## CsCuAs (C2/m), neutral As vacancy, 36-atom cell, from the pure elements
r²SCAN+SOC results
remark: doubtful: it includes the strain energy of another functional's geometry
defect formation enthalpy ΔHf: 1.8 eV